First-principles data

Within r2SCAN+rVV10, K2Se2S (Cmc21) is found to have a nearest neighbours (Se–S) of 2.25 Å and a nearest neighbours (K–S) of 3.14 Å. Within DFT-r2SCAN, Nb3In (Pm-3n) is found to have a reflectance (450 nm) of 58 %, a reflectance (550 nm) of 57 %, a reflectance (633 nm) of 63 % and a reflectance (650 nm) of 63 %. Within DFT-r2SCAN, RuOsSb4 (P2/m) is found to have a nearest neighbours (Ru–Sb) of 2.64 Å and a nearest neighbours (Os–Sb) of 2.65 Å. Y2ScAl6 (P6/mmm) was studied in DFT-r2SCAN, where its elastic constant (C11) equals 188 GPa, its elastic constant (C12) equals 41.1 GPa, its elastic constant (C13) equals 47.2 GPa, its elastic constant (C33) equals 106 GPa and its elastic constant (C44) equals 80.7 GPa. Within DFT-r2SCAN, Ba4YNb3O12 (Im-3m) is found to have a mean Bader basin volume (Ba) of 22.2 Å³, a mean Bader basin volume (Y) of 11.5 Å³, a mean Bader basin volume (Nb) of 9.7 Å³ and a mean Bader basin volume (O) of 13.4 Å³. Ag2Au3Zn4 (C2/m) was studied in DFT-r2SCAN, where its colour CIELAB (L*) equals 88, its colour CIELAB (a*) equals 9, its colour CIELAB (b*) equals 13 and its colour CIELAB (C*) equals 16. C12H22Se2Si2 (P-1) was studied in r2SCAN+rVV10, where its mean Bader basin volume (Si) equals 5.2 Å³, its mean Bader basin volume (C) equals 12.7 Å³, its mean Bader basin volume (H) equals 7.0 Å³ and its mean Bader basin volume (Se) equals 37.2 Å³. Ta2RhSe6 (C2/m) was studied in r2SCAN+rVV10, where its elastic constant (C11) equals 43.7 GPa, its elastic constant (C12) equals 20.6 GPa, its elastic constant (C13) equals 38.0 GPa, its elastic constant (C22) equals 136 GPa, its elastic constant (C23) equals 22.6 GPa and its elastic constant (C33) equals 62.1 GPa. Within DFT-r2SCAN, Ni12Sn3Ge (P4/mmm) is found to have a mean Bader charge (Ni) of -0.16 e, a mean Bader charge (Sn) of 0.58 e and a mean Bader charge (Ge) of 0.21 e. Within DFT-r2SCAN, WRh3 (P63/mmc) is found to have a formation energy of -0.28 eV/atom. Mg2SnS4 (Pnma) was studied in DFT-r2SCAN, where its bulk modulus equals 55 GPa. Within r2SCAN+rVV10 shifted to the HSE06 gap, RbLiY2Se4 (Cmcm) is found to have a refractive index at 589 nm (along a) of 2.55, a refractive index at 589 nm (along b) of 2.48 and a refractive index at 589 nm (along c) of 2.51. NiInZrS3 (P21/m) was studied in DFT-HSE06, where its theoretical band gap equals 0.00 eV. AuGeTe (Pmn21) was studied in r2SCAN+rVV10, where its nearest neighbours (Au–Ge) equals 2.55 Å and its nearest neighbours (Ge–Te) equals 2.68 Å. Within DFT-r2SCAN, Pd4Pt4Al (I4/mmm) is found to have an electrons per atom (filled shells, Pd 4d) of 9.3, a band centre from the Fermi level (filled shells, Pd 4d) of -2.86 eV, an electrons per atom (filled shells, Pt 5d) of 9.0, a band centre from the Fermi level (filled shells, Pt 5d) of -3.26 eV, an electrons per atom (filled shells, Al 3p) of 2.1 and a band centre from the Fermi level (filled shells, Al 3p) of -4.69 eV. Hf4C2Se (R-3m) was studied in DFT-r2SCAN, where its plasma frequency equals 2.41 eV, its rms Fermi velocity equals 3.72 ×10⁵ m/s, its resistivity times mean free path equals 34.6 ×10⁻¹⁶ Ω m², its lowest plasma frequency equals 1.03 eV, its highest plasma frequency equals 2.86 eV and its resistivity times mean free path along best axis equals 24.9 ×10⁻¹⁶ Ω m².